Task: estimate the r2SCAN with HSE06 band edges result for an Al-on-Ca antisite (Al_Ca) in anorthite (CAS2) (P-1, no. 2) (on the 2i (0.19, 0.08, 0.08) site).
Answer: zero phonon line (hole capture at charge 0) 5.10 eV, relaxation energy (hole capture at charge 0) 2.03 eV, mean phonon energy (hole capture at charge 0) 60 meV, classical barrier to nonradiative capture (hole capture at charge 0) 1.17 eV, emission peak if radiative (hole capture at charge 0) 3.07 eV and emission width at 300 K (hole capture at charge 0) 0.90 eV

Q: What does r2SCAN with HSE06 band edges give for a Br-on-N antisite (Br_N) in orthorhombic Li6NBr3 (Ibca, no. 73) (Wyckoff position 8a (0, 0, 0)) (remark: further charges may be stable)?
A: The zero phonon line (hole capture at charge +1) is 2.67 eV, the relaxation energy (hole capture at charge +1) is 1.51 eV, the mean phonon energy (hole capture at charge +1) is 39 meV, the lower bound on the Huang Rhys factor (hole capture at charge +1) is 38.8, the classical barrier to nonradiative capture (hole capture at charge +1) is 0.23 eV and the emission peak if radiative (hole capture at charge +1) is 1.17 eV.